First-principles data

| formula | space group | case | method | remark | result |
|---|---|---|---|---|---|
| orthorhombic PtSi2C2Sn | Imm2 | +1% uniaxial deformation along [100] | DFT (PBE) | doubtful | density of states within about 0.2 eV of the Fermi level 0.152 states/eV per atom |
| Cu2ZnSnO4 | P-3m1 | - | DFT (PBE) | - | density of states within about 0.2 eV of the Fermi level 0.655 states/eV per atom |
| monoclinic W3GeSi5 | Cm | under uniaxial strain of +3% in the [010] direction, other dimensions fixed | revTPSS | doubtful | density of states within about 0.2 eV of the Fermi level 0.098 states/eV per atom |
| orthorhombic ordered Ga0.4Al0.6 | Immm | - | r2SCAN meta-GGA | - | density of states within about 0.2 eV of the Fermi level 0.362 states/eV per atom |
| orthorhombic Co4HfTaSi4 | Cmmm | - | DFT (PBEsol) | - | density of states within about 0.2 eV of the Fermi level 0.486 states/eV per atom |
| Ag5InSn2 | Pmm2 | - | SCAN | - | density of states within about 0.2 eV of the Fermi level 0.255 states/eV per atom |
| rhombohedral CoNiSi4 | R-3m | - | PBE+D2 | - | density of states within about 0.2 eV of the Fermi level 0.180 states/eV per atom |
| rhombohedral Al4C2Sn | R3m | - | DFT (PBE) | - | density of states within about 0.2 eV of the Fermi level 0.235 states/eV per atom |
| ZrSnSe4 | - | sheet | DFT (PBEsol) | - | density of states within about 0.2 eV of the Fermi level 0.196 states/eV per atom |
| tetragonal Cu2CdSnO4 | I4mm | at 10 GPa | r²SCAN+D3(BJ) | - | density of states within about 0.2 eV of the Fermi level 0.382 states/eV per atom |
| cubic KGaHg2 | F-43m | - | DFT-LDA | - | density of states within about 0.2 eV of the Fermi level 0.432 states/eV per atom; mean Fermi velocity 8.646 10⁵ m/s |
| rhombohedral Zr2CN | R-3m | biaxial ε_∥ = -0.5%, (0001) plane | rev-vdW-DF2 | - | density of states within about 0.2 eV of the Fermi level 0.254 states/eV per atom; mean Fermi velocity 8.112 10⁵ m/s |